| crystal | system | theory | remark | result |
|---|---|---|---|---|
| amorphous Na2Si2O5 | reaction Si-O + HF → Si-F + H-O of one molecule with one Si-O bond, at one 1.57 Å bond picked for a low transition state, with the attacked Si bonded to 4 O, and the leaving O to 1 Si and 3 Na at angles of 99°, 101° and 116° to the bond, in the product | r2SCAN+rVV10 | a learned potential made the glass; other bonds change too; the molecule falls apart with no barrier; the attacked bond doesn't fully break | distance from the attacked Si to the leaving O 1.65 Å; distance from the attacked Si to the molecule's F 1.90 Å; distance from the molecule's F to the transferred H 3.35 Å; distance from the leaving O to the transferred H 1.04 Å |
| organosilicate glass (SiCOH) in porous form (methyl:Si = 2:3, cell formula Si₂₇C₁₈O₄₅H₅₄) | reaction Si-O + H2S → Si-SH + H-O of one molecule with one Si-O bond, in the reactant complex for cleavage of one typical Si–O bond (length 1.61 Å, Si–O–Si angle 149°, Si center bound to 4 O, departing O to 2 Si) | r2SCAN+rVV10 | the glass is a bond-switching model | distance from the attacked Si to the leaving O 1.61 Å; distance from the attacked Si to the molecule's S 5.12 Å; distance from the molecule's S to the transferred H 1.34 Å; distance from the leaving O to the transferred H 3.70 Å |
| bond-switch-generated a-SiO₂ of normal density | reaction Si-O + HCl → Si-Cl + H-O of one molecule with one Si-O bond, unreacted molecule beside one Si–O bond (1.64 Å, chosen for a low saddle-point energy), Si under attack 4-fold coordinated by O, leaving O 2-fold by Si at 113° to the bond | r2SCAN+rVV10 | the glass is a bond-switching model | distance from the attacked Si to the leaving O 1.65 Å; distance from the attacked Si to the molecule's Cl 3.54 Å; distance from the molecule's Cl to the transferred H 1.29 Å; distance from the leaving O to the transferred H 2.75 Å |
| 7 at.% F-doped silica glass (SiOF) modeled as Si₃₆F₈O₆₈ | reaction Si-O + H2S → Si-SH + H-O of one molecule with one Si-O bond, one 1.61 Å bond taken as typical, in a 168° Si–O–Si linkage with 4 O on the attacked Si and 2 Si on the leaving-group O, on reaching the transition state | r2SCAN+rVV10 | the glass is a bond-switching model | distance from the attacked Si to the leaving O 1.94 Å; distance from the attacked Si to the molecule's S 2.33 Å; distance from the molecule's S to the transferred H 1.99 Å; distance from the leaving O to the transferred H 1.01 Å |